DFT results

SrMgSn (101) [Pnma, no. 62] was studied in RPBE, where its RPBE adsorption energy of N equals -0.22 eV. Within DFT (r2SCAN), ScHfN [P3m1] is found to have a ρ$_{calc}$ of 8.36 g/cm3, a formation energy with respect to competing phases of 109 meV/atom, a cohesive energy per atom of 6.42 eV/atom and a density of states at the Fermi energy of 0.46 per eV per atom. Within r²SCAN+rVV10, SrZrSiO$_{5}$ [C2/c, no. 15] is found to have a magnetic moment per atom of 0.00 μB per atom. YPdSn (101) [Pnma, no. 62] was studied in DFT (r2SCAN), where its surface energy γ equals 1.07 J/m2. MgIn$_{2}$GeN$_{4}$ [I$\bar{4}$2m, no. 121] was studied in hybrid DFT (HSE06), where its computed direct band gap equals 1.99 eV, its computed E$_{g}$^SOC equals 1.98 eV, its ρ$_{calc}$ equals 5.88 g/cm3 and its formation energy with respect to competing phases equals 79 meV/atom. La$_{3}$Ga$_{5}$O$_{12}$ [Ia$\bar{3}$d, no. 230] was studied in DFT (r2SCAN), where its shear modulus G equals 76 GPa and its Young's modulus E equals 197 GPa. Within DFT (r2SCAN), Pd3Se8 [R-3] is found to have an elongation of the equilibrium crystal habit of 1, a Wulff shape flatness of 1.023, a percentage of total facet area from the dominant form in the equilibrium morphology of 91 %, a ⟨γ⟩_Wulff of 0.28 J/m2, an energy of formation of a 5 nm nanocrystal of -0.179 eV/atom and a sphericity (Wulff construction) of 0.84. Within band alignment (HSE06, as a correction to r²SCAN+rVV10), Sr$_{2}$DyRuO$_{6}$ (11$\bar{1}$) [C2/m, no. 12] (remark: from the mean of two faces 1.0 eV apart; about 1.5 eV less on a face of like energy; 4f levels left out) is found to have an E$_{CBM}$ − E$_{CBM}$(InP) for the most stable facet in HSE06 of 1.36 eV.